Calculated properties

When a sheet of 3R-WS2 in R3m (1 layer) is calculated with LDA, the effective mass of electrons is 0.31 m₀.
We ran LDA (VWN) on a 2D form of Mo₂SeSTe₂ and found that its effective mass of electrons is 0.71 m₀.
When rhombohedral InAlO<sub>3</sub> in R3c is calculated with PBE, the effective mass of electrons is 0.27 m₀.
When trigonal Pb<sub>3</sub>SnGe<sub>2</sub>P<sub>6</sub> in P31m is calculated with LDA, the effective mass of electrons is 0.30 m₀.